DFT results

BaBi₂O₄ (space group C2/m); DFT-r2SCAN; shear modulus: 12 GPa; Young's modulus: 30 GPa
cubic elpasolite cesium sodium yttrium fluoride; r²SCAN+rVV10; shear modulus: 23 GPa; Young's modulus: 59 GPa